DFT results

At the DD-PBE0 on HSE06 geometries level, a technetium dopant on an aluminum site in α-aluminum(III) oxide (charge 0, spin 1, about C1 symmetry, nucleus: Al with 6 O at 1.85 to 1.98 Å, 3.51 Å from the atom with the most spin) shows a ²⁷Al quadrupolar coupling constant of 1.89 MHz and a Voronoi spin population of the atom of 0.003 electrons.
According to HSE, Be on Al's site next to interstitial H in wurtzite AlN [P63mc] (charge -1, spin 1/2, about Cs symmetry, nucleus: Al with 4 N at 1.90 to 1.92 Å and 1 H at 2.05 Å, 2.05 Å from the atom with the most spin) (remark: this charge is never the stable one; the sign means little, as η is near 1) has a ²⁷Al quadrupolar coupling constant of -1.83 MHz and a ηQ of 0.99.